At the r²SCAN level, a complex of zinc replacing tin and nitrogen replacing oxygen in rutile tin dioxide (P4₂/mnm) (in the q = +3 charge state) shows a net Bader charge of one tin atom located 3.8 Å from the centre of the defect of 2.56 e, a q_Bader(O) averaged over 2 atoms 4.3 Å from the defect center of -1.26 e and a net Bader charge of one oxygen atom located 4.6 Å from the centre of the defect of -1.26 e.